Simulation summary

Compound & Symmetry & System & Theory & Remark & Formation energy from the elements [eV/atom] & measured \\
\hline
Cr₁₂IrRh₃ & Fm3̄ & - & r²SCAN & doubtful: a missing or small moment may come from starting with too little spin, or none & 0.27 & - \\
InAl₃As₃Sb & Cm & - & GGA-PBEsol & - & -0.29 & - \\
RuI3 & R-3 & sheet, 1 layer & optB88-vdW & - & -0.32 & - \\
BaGa₃Al & I4mm & - & WC & doubtful: it includes the strain energy of another functional's geometry & -0.42 & - \\
Ba₃Pb₅Si₄O₁₆ & Pm & - & WC & doubtful: it includes the strain energy of another functional's geometry & -2.36 & - \\
ZrBrCl & P21/m & - & LDA & doubtful: it includes the strain energy of another functional's geometry & -1.81 & - \\
Sn5Se5S & C2/m & - & PET-OMAD-S (machine-learned potential) & - & -0.41 & - \\
Sc₂Se₃ & R3̄m & - & rVV10 & - & -1.64 & - \\
Mn2CoBi3S6 & C2/m & - & GGA-PBEsol & - & -0.44 & - \\
NbMoS₃Se & Cm & - & HSE06+D3(BJ) & doubtful: it includes the strain energy of another functional's geometry & -1.04 & - \\
YTi₂Rh₃ & P4/mmm & - & r2SCAN+SOC & doubtful: it includes the strain energy of another functional's geometry & -0.83 & - \\
Rh2O3(II)-type In₂O₃ & - & - & r²SCAN & - & -1.84 & In2O3 (Ia-3): formation enthalpy = -930.9 kJ/mol, or -1.93 eV/atom (298 K) \\